Simulation summary

Crystal, Symmetry, Functional, Remark, Result
TiMo2SiC4, P3m1, PET-OMAD-S (machine-learned potential), doubtful: it relaxed to a cell whose proportions differ from the given one's by over 8%, E_form 0.2 eV/atom
orthorhombic BaCuOS, Pmmm, DFT-r2SCAN, -, volumetric mass density 5.135 g cm⁻³; ⟨d_NN⟩ 2.401 angstrom; average distance from O to its 2 nearest neighbors 2.218 angstrom; average distance from S to its 2 nearest neighbors 2.185 angstrom